{"compound": "cubic CoGaIrV", "space_group": "F-43m", "system": "neutral iridium vacancy, cell size N_atoms = 32", "method": "PBEsol", "average DOS within approximately ±0.4 eV of the Fermi level [states/eV per atom]": 0.777, "degree of spin polarisation around EF [%]": 61.03, "net spin magnetization integrated over the cell [μ_B]": 12.96, "largest local spin magnetic moment μ_spin [μ_B]": 1.241}
{"compound": "B20 NiSi", "system": "vanadium dopant on a nickel site, 1 out of 16", "method": "r2SCAN", "lattice parameter along the a axis [Å]": 4.477, "avg. dopant–NN distance (7 neighbors) [Å]": 2.408, "atomic volume change ΔΩ/Ω0 [%]": 0.876}
{"compound": "tetragonal HfMoN (110)", "space_group": "P4/nmm", "system": "9.0 Å thick film", "method": "HSE06", "average DOS within approximately ±0.2 eV of the Fermi level [states/eV per atom]": 0.221}
{"compound": "rhombohedral InLiSe₂ (10-10)", "space_group": "R-3m", "system": "5.6 Å thick film", "method": "r2SCAN", "remark": "doubtful: it includes the strain energy of another functional's geometry", "surface energy γ [J m-2]": 0.6}